{"compound": "α-quartz silica", "space_group": "P3_221", "system": "F_i–Ge_Si, charge 0, spin 1/2, about C1 symmetry, nucleus: O with 2 Si at 1.60 to 1.63 Å, 2.45 Å from the atom with the most spin", "method": "HSE06", "remark": "HSE06, which gave the structure, may spread the hole too far", "¹⁷O A_iso [MHz]": 0.04, "anisotropic part b of the ¹⁷O hyperfine interaction (A∥ = a_iso + 2b) [MHz]": -8.00, "eQV_zz/h at the ¹⁷O nucleus [MHz]": -4.86, "η_EFG": 0.49, "Voronoi spin population of the atom [electrons]": 0.041, "p-orbital spin population in the atom's PAW sphere [electrons]": 0.037}
{"compound": "monoclinic hafnium oxide", "system": "O_i–O_i, charge -1, spin 1/2, about C1 symmetry, nucleus: O with 3 Hf at 2.03 to 2.11 Å and 1 O at 2.27 Å, 2.27 Å from the atom with the most spin", "method": "r2SCAN on HSE06 geometries", "remark": "this charge is never the stable one; in a test radical the isotropic part was over 25% off the all-electron value", "¹⁷O A_iso [MHz]": -4.15, "anisotropic part b of the ¹⁷O hyperfine interaction (A∥ = a_iso + 2b) [MHz]": -5.56}